AlGa<sub>2</sub>Sc<sub>3</sub> (P4/mmm, No. 123); r2SCAN; plasma frequency: 3.51 eV; v<sub>F</sub>,rms: 4.67 ×10⁵ m/s; ρ<sub>0λ</sub> product: 20.5 ×10⁻¹⁶ Ω m²; min. plasma freq.: 3.29 eV; maximum plasma frequency: 3.61 eV; figure of merit ρλ along the optimal transport axis: 20.5 ×10⁻¹⁶ Ω m²
AgCl<sub>6</sub>CsNi (P312, No. 149); r2SCAN+U+rVV10; energy above hull (E<sub>hull</sub>): 113 meV atom⁻¹; volumetric mass density: 3.15 g/cm3
CoHf<sub>6</sub>Pt<sub>2</sub> (Amm2, No. 38); r2SCAN; Hf 5d electron count per atom (filled states): 3.0; occupied Hf 5d band centre relative to E<sub>F</sub>: -2.17 eV; Co 3d electron count per atom (filled states): 7.9; occupied Co 3d band centre relative to E<sub>F</sub>: -2.42 eV; Pt 5d electron count per atom (filled states): 8.8; occupied Pt 5d band centre relative to E<sub>F</sub>: -4.11 eV
AuRh<sub>6</sub>Ti<sub>5</sub> (Immm, No. 71); r2SCAN; absorptive part of the interband relative permittivity at 3 eV: 28; absorptive part of the interband relative permittivity at 5 eV: 10
AgBr<sub>6</sub>GdNa<sub>2</sub> (C2, No. 5); r2SCAN+rVV10; N<sub>V</sub> (300 K): 1.6e+20 cm^-3; energy offset ΔE to the next same-spin valence band: 0.26 eV; depth of the opposite-spin valence-band top below the VBM: 0.02 eV
Ce<sub>2</sub>S<sub>2</sub>Te (P-3m1, No. 164); r2SCAN+rVV10; mean Bader basin volume V<sub>Bader</sub> of Ce: 21.4 Å³; mean Bader basin volume V<sub>Bader</sub> of Te: 44.1 Å³; mean Bader basin volume V<sub>Bader</sub> of S: 29.5 Å³
Cl<sub>14</sub>Mn<sub>3</sub>Na<sub>6</sub> (P3, No. 143); r2SCAN+U+rVV10; formation energy from the elements: -1.70 eV per atom
Au<sub>2</sub>BrCs<sub>4</sub>H (P2/m, No. 10); HSE06; calculated smallest direct gap: 2.89 eV; bandgap calculated with spin–orbit coupling (SOC): 2.82 eV; calculated E<sub>g</sub>^dir (with SOC): 2.84 eV